Calculated properties

Calculations on initially unpassivated InP(110) with fluorine adsorbed to an areal density of 20.4 atoms/nm² (surface unit cell of 1.47 nm²) with HSE06//r2SCAN+rVV10 (remark: a rebuilt layer, which a real surface needn't reach; r2SCAN+rVV10 missed its lab check on level shifts) yield a modification-induced vacuum level shift, measured against the potential deep inside the slab of 1.13 eV.